Computed values

| crystal | symmetry | case | theory | first inflection point of the S K-edge with a full core hole [eV] | S K-edge first-peak energy with a full core hole [eV] | absorption cross-section at the first S K-edge peak with a full core hole [Mb] | S K-edge XAS energy at maximum intensity, E_max (FCH) [eV] |
|---|---|---|---|---|---|---|---|
| AuAgTeS3 | P21/m | element: S, hole: whole | r2SCAN, with a whole hole | 2469.9 | 2470.6 | 0.191 | 2470.6 |